First-principles data

| Formula | System | Method | Remark | Result |
|---|---|---|---|---|
| clean InAs(110) | surface As atom (bonded to H and 3 In; 0.4 Å below the adsorbate-free surface's top heavy atom) beside the adsorbed product of the step H2S → SH* + H* (H2S dissociates at a bond to H), θ = 0.64 nm⁻² | HSE06 ΔSCF on r²SCAN+rVV10 geometries | its lab check passed, but had no case like this; the product may have lower forms | As 3d5/2 CLS relative to the substrate component 0.60 eV |
| p(2×2) asymmetric-dimer phase of clean Si$_{0.5}$Ge$_{0.5}$(100) | As atom (bonded to 3 H, and to Si of the surface) of intact adsorbed AsH3, θ = 0.82 nm⁻² | HSE06 ΔSCF on r²SCAN+rVV10 geometries | not checked against measurements; one random arrangement of the alloy; at best metastable, as a reacted form is lower | As 3d5/2 chemical shift referenced to the arsenic atom bonded to 3 H in the free AsH$_{3}$ molecule -0.44 eV |